Computed values

formula, symmetry, case, theory, remark, result
clean α-Al2O3(0001), -, "reaction AlCl3(en)* + 3 H* (on O) → Al vacancy holding 3 H + AlCl3(en)(g) (en = ethylenediamine) at a top Al atom (originally bonded to 3 O), 1.37 nm² cell", r2SCAN+rVV10, not checked against measurements; a state may be metastable, desorption energy of the etching product 3.61 eV
gaseous InBr3(OMe2), -, name: tribromo(dimethyl ether)indium, G0W0@ωB97X-D3(BJ)//ωB97X-D3(BJ), not checked against measurements, "BE of occupied level 14 (levels counted from the highest, degeneracies grouped) 22.7 eV; BE of occupied level 15 (levels counted from the highest, degeneracies grouped) 23.2 eV; BE of occupied level 16 (levels counted from the highest, degeneracies grouped) 23.7 eV; BE of occupied level 17 (levels counted from the highest, degeneracies grouped) 24.8 eV; BE of occupied level 18 (levels counted from the highest, degeneracies grouped) 25.4 eV; BE of occupied level 19 (levels counted from the highest, degeneracies grouped) 25.5 eV"
bare W(110), -, "ordered monolayer of C6H6O (R-OH → RO* + ½ H2, R = phenyl)", BEEF-vdW on rev-vdW-DF2 geometries, "not checked against measurements; a small difference, which magnifies errors; at one density or more, a ring has leant over, and binds through its carbons", reaction energy per additional molecule as coverage goes from 3.54 to 4.04 nm⁻² (negative if favourable) -5.1 eV; reaction energy per additional molecule as coverage goes from 4.04 to 4.72 nm⁻² (negative if favourable) -0.2 eV
ScAl, "Pm-3m, cubic", "Ca-for-Sc substitution, rich limits set by the pure elements or spontaneous vacancies, ignoring other compounds", r2SCAN, not checked against measurements, dissolution energy of Ca from bulk Ca (Sc-rich) 0.90 eV; dissolution energy of Ca from bulk Ca (Al-rich) -0.09 eV
one additional F atom incorporated in an amorphous Ta36Si14N50 matrix, -, "mean over cells, most stable site half filled in equilibrium with ideal F2 gas", RPBE on rescaled r2SCAN geometries, "not checked against measurements; a cell of the glass isn't fully settled; a most stable site has a host atom moved to another place, and a lower one may have been missed; a learned potential made the glass", gas pressure at 25 °C as log₁₀(p/bar) -107.5; gas pressure at 100 °C as log₁₀(p/bar) -84.2; gas pressure at 400 °C as log₁₀(p/bar) -42.9
Ta6/Pt(111), -, lowest flat-lying form, r2SCAN+rVV10, the program warned about an electronic state, "minimum Ta-Ta interatomic distance in the cluster 2.71 Å; shortest distance to a surface Pt atom 2.47 Å; cluster net charge from Bader analysis 4.83 e; cluster net spin magnetic moment from Hirshfeld analysis 0.0 μB; adhesion energy of the cluster to the support, without cluster relaxation energy (positive = attractive) 27.11 eV"
HF adsorbed on Ir(100), -, -, rev-vdW-DF2, -, adsorbate F–H bond length 0.95 Å
clean rhodium (111) surface, -, "ordered monolayer of the carboxylic acid C9H18O2 (R-COOH → RCOO* + ½ H2, R = octyl), 4.6 molecules per nm², 2 per cell", rev-vdW-DF2, -, number of gauche defects in the chains 0 per cell; ⟨N_bonds⟩ (molecule–surface) 2 per molecule; average length of the bonds between the molecule's oxygen and surface rhodium 2.08 Å
SiCl2SiCl3–Cl bond-breaking step Si2Cl6* → SiCl2SiCl3* + Cl* on Si-terminated Mo3Si(110) with 3.0 PF3 nm⁻² preadsorbed, -, 1.35 nm² cell, RPBE//rev-vdW-DF2, "the layer rearranges into a higher form than its reference, and a lower one may exist; it binds differently on the clean surface; the clean surface's value is doubtful", "transition-state energy relative to that on the clean surface, both referenced to the gas phase 1.31 eV"
the gas-phase dissociative ionization e⁻ + Mn(NH2)(CO)3 → Mn(CO)3⁺ + NH2 + 2 e⁻, -, -, B2GP-PLYP-D3(BJ)//ωB97X-D3(BJ), not checked against measurements, thermochemical reaction threshold ΔE(0 K) 10.74 eV
reactant complex of the gas-phase ligand exchange Ru(CH3)Cp(CO)2 + Zn(C2H5)2 → Ru(C2H5)Cp(CO)2 + Zn(C2H5)(CH3), -, singlet, ωB97X-D3(BJ), -, Ru-C bond length (bond that breaks during the reaction) 2.13 Å; Ru-C Mayer bond order (bond broken by the reaction) 0.96; Zn-C bond length (bond that breaks during the reaction) 1.98 Å; Zn-C Mayer bond order (bond broken by the reaction) 0.96; d(Ru–C) for the bond formed by the reaction 4.01 Å; Mayer bond order (MBO) of the Ru–C bond created during the reaction 0.00
amorphous SiOₓ with x = 1.5 (modelled as Si44O66), -, "one He atom, at one cell's lowest site, centred 2.85 Å from the nearest atom of the undisturbed glass, closest contact He to O 2.87 Å, at rest", r2SCAN+rVV10, the glass is a bond-switching model, Bader charge on He -0.01 e; maximum atomic displacement of the glass 0.02 Å; strain energy E_strain of the host glass 0.00 eV
α-cristobalite SiO2(101) with 4.9 single silanols per nm², -, "V atom (in Cl2H2NV; bonded to N and 2 Cl, and to O of the surface) of the adsorbed product of the step O-VCl3* + NH3 → O-VCl2(NH2)* + HCl (earlier: VCl4 binds at O-H and loses Cl as HCl), coverage 0.61 per nm²", HSE06 ΔSCF on r2SCAN+rVV10 geometries, "its lab check passed, but had no case like this; its calibration, in a metal, may not carry over; the product may have lower forms; less sure, as electrons probably drifted into a level that the hole pulls down; about the mean of a spin-split line; less sure for a transition metal in a compound", "V 2p3/2 binding energy (referenced to the vacuum level of the adsorbate-free surface, calibrated to one measured line) 521.87 eV"
IGZO (InGaZnO4), "P2/m, monoclinic", "pair made of a Hf-for-In substitution and a Ga vacancy, with its cations ordered, on the In site with 6 O neighbours at a mean 2.19 Å, net spin 1 μB at charge +1 and 2 μB at charge 0, in a metastable form at charge +1", DD-r2SCAN, may be a broken-symmetry spin state; one charge is never the lowest (negative U), ε(+/0) − Ev 1.03 eV; donor ionization energy (+/0) 3.06 eV
silicon (Si), "Fd-3m, cubic", "interstitial Hf at the perfect screw dislocation, Burgers vector 1/2⟨110⟩, line along ⟨110⟩, core structure: glide set, reconstructed with a double period, one defect per 15.4 Å of line", r2SCAN, not checked against measurements, "charge transition level ε(+1/0) in the bulk, relative to the VBM 0.63 eV; charge transition level ε(0/-1) in the bulk, relative to the VBM 0.72 eV"
the reaction Ru(dmbd)(CO)3* → Ru(dmbd)(CO)2* + CO* on Al-terminated RuAl(100) precovered with 1.9 CH3CH(CH2)CH3 per nm², -, "1.61 nm² cell, dmbd: 2,3-dimethylbutadiene", harmonic transition-state theory on r2SCAN+rVV10//rev-vdW-DF2, "the same calculation in rev-vdW-DF2 missed its lab check on clean surfaces' barriers; the saddle has no imaginary mode on a rigid slab; may be too fast, as any rise to the separated fragments isn't counted", decadic logarithm of the forward rate coefficient in s⁻¹ at 200 °C 6.5; decadic logarithm of the forward rate coefficient in s⁻¹ at 300 °C 7.6; decadic logarithm of the forward rate coefficient in s⁻¹ at 400 °C 8.3